We ran HSE06 on a (110) slab of tetragonal AgBSe2 in I-42d (Se termination above AgB, from the bulk band edges) and found that its electron affinity is 3.07 eV.
We ran r2SCAN+U+rVV10 on a (013) slab of orthorhombic CoMoO6Te in P21212 (half a plane of O termination above half a plane of Te, O (out of CoO2), half a plane of O, Mo, O, O, half a plane of O, CoO (out of CoO2), half a plane of Te, CoO2, half a plane of O and Mo) and found that its outer atoms move out from slab middle (O) is -0.17 Å.